Calculated properties

Calculations on La₆BiAsO₁₂ in R3̄ with DFT-PBEsol (remark: doubtful: the cell and its end members may not have kept one structure) yield an enthalpy of mixing ΔH_mix from the R3̄ end members La₃BiO₆ and La₃AsO₆ of -17.24 meV atom⁻¹.